Simulation summary

| Formula | Symmetry | Case | Method | Remark | Result |
|---|---|---|---|---|---|
| KLiNb2O6 | C2 | +2.4% biaxial strain in the (001) plane | PET-MAD-S 1.6 (machine-learned potential) | - | E(ε) − E(0) 10.75 meV per atom; average in-plane normal stress (+ tensile, − compressive) 5.062 GPa |
| Bi3SbTe6 | #160 | -0.8% biaxial strain in the (0001) plane | PBE+D3 | - | E(ε) − E(0) 0.946 meV per atom; average in-plane normal stress (+ tensile, − compressive) -0.560 GPa |
| CoNi3Si4 | Pm | +4.5% shear strain between [100] and [010] | GFN1-xTB (tight binding) | - | E(ε) − E(0) 4.740 meV per atom; shear component of the stress tensor 2.514 GPa |
| Ru6NbTa | #123 | +1.5% biaxial strain in the (100) plane | PET-OMat-S (machine-learned potential) | - | E(ε) − E(0) 6.096 meV per atom; average in-plane normal stress (+ tensile, − compressive) 4.304 GPa |
| PdNiGe2 | P21/m | -1.5% biaxial strain in the (001) plane | SevenNet-l3i5 (machine-learned potential) | - | E(ε) − E(0) 1.321 meV per atom; average in-plane normal stress (+ tensile, − compressive) -0.965 GPa |
| β-tridymite silica | - | +1.6% biaxial strain in the (10-10) plane, other dimensions held | non-SCC DFTB (tight binding) | - | E(ε) − E(0) 9.215 meV per atom; average in-plane normal stress (+ tensile, − compressive) 5.515 GPa |
| SnZn2GeO6 | #12 | +2% uniaxial strain along [001] | PET-MAD-S 1.6 (machine-learned potential) | - | E(ε) − E(0) 3.230 meV per atom; uniaxial tensile stress (negative in compression) 4.539 GPa |
| Ge9Sn2Si | #8 | +1.5% uniaxial strain along [001] | SevenNet-l3i5 (machine-learned potential) | - | E(ε) − E(0) 1.095 meV per atom; uniaxial tensile stress (negative in compression) 0.929 GPa |
| In2Ca | #194 | +2.4% biaxial strain in the (0001) plane, other dimensions held | r²SCAN | doubtful | E(ε) − E(0) 11.59 meV per atom |
| BaPbZr2O6 | Pmm2 | +0.5% uniaxial strain along [001] | PET-OMat-S (machine-learned potential) | - | E(ε) − E(0) 0.198 meV per atom; uniaxial tensile stress (negative in compression) 0.824 GPa |
| MgCdGa4O8 | F-43m | -1% uniaxial strain along [110] | MACE-MPA-0 (machine-learned potential) | - | E(ε) − E(0) 0.617 meV per atom; uniaxial tensile stress (negative in compression) -1.746 GPa |
| Ni2AuCoSi4 | #6 | -1% biaxial strain in the (001) plane | GFN1-xTB (tight binding) | doubtful: it relaxed to a cell whose proportions differ from the given one's by over 8% | E(ε) − E(0) 1.059 meV per atom; average in-plane normal stress (+ tensile, − compressive) -1.195 GPa |
| bismuth telluride (Bi2Te3) | #166 | +0.75% biaxial strain in the (0001) plane | LDA | - | E(ε) − E(0) 0.797 meV per atom; average in-plane normal stress (+ tensile, − compressive) 0.508 GPa |
| GaInSc3N5 | #107 | +1% uniaxial strain along [001], other dimensions held | SevenNet-0 (machine-learned potential) | - | E(ε) − E(0) 1.196 meV per atom; uniaxial tensile stress (negative in compression) 3.299 GPa |
| Si4CGe3 | #6 | +2.4% uniaxial strain along [001] | GGA-PBE | - | E(ε) − E(0) 6.677 meV per atom; uniaxial tensile stress (negative in compression) 4.748 GPa |
| AgO | P42/mmc | +0.8% biaxial strain in the (001) plane | PET-OMAD-S (machine-learned potential) | - | E(ε) − E(0) 0.467 meV per atom; average in-plane normal stress (+ tensile, − compressive) 0.671 GPa |
| RhRu5 | #164 | +2.4% biaxial strain in the (0001) plane, other dimensions held | GGA-PBE | - | E(ε) − E(0) 31.95 meV per atom; average in-plane normal stress (+ tensile, − compressive) 14.86 GPa; density of electronic states g(E) within roughly 0.4 eV on either side of the Fermi level 1.013 states/eV per atom |
| Nb3ZrO8 | Cmmm | +3.6% biaxial strain in the (010) plane | SevenNet-l3i5 (machine-learned potential) | - | E(ε) − E(0) 42.58 meV per atom; average in-plane normal stress (+ tensile, − compressive) 17.85 GPa |
| Ge2Sb2Se5 | Cm | +1.6% biaxial strain in the (010) plane | GGA-PBEsol | - | E(ε) − E(0) 3.420 meV per atom; average in-plane normal stress (+ tensile, − compressive) 1.315 GPa |
| germanium diselenide (GeSe2) | #122 | +4.5% uniaxial strain along [001] | GGA-PBEsol | - | E(ε) − E(0) 1.878 meV per atom; uniaxial tensile stress (negative in compression) 0.552 GPa |
| Pb6SSe2Te3 | #5 | +0.8% biaxial strain in the (100) plane | SevenNet-l3i5 (machine-learned potential) | - | E(ε) − E(0) 0.628 meV per atom; average in-plane normal stress (+ tensile, − compressive) 0.295 GPa |
| ZrHfPbBaO6 | #47 | +2% uniaxial strain along [010] | MACE-MPA-0+D3(BJ) (machine-learned potential) | - | E(ε) − E(0) 3.798 meV per atom; uniaxial tensile stress (negative in compression) 4.144 GPa |
| WRuO5 | #38 | +1.5% biaxial strain in the (100) plane | LDA | doubtful: it includes the strain energy of another functional's geometry | E(ε) − E(0) 16.15 meV per atom |
| 6H-rubidium magnesium fluoride | - | +2.4% biaxial strain in the (0001) plane | GGA-PBEsol | - | E(ε) − E(0) 5.041 meV per atom; average in-plane normal stress (+ tensile, − compressive) 2.710 GPa |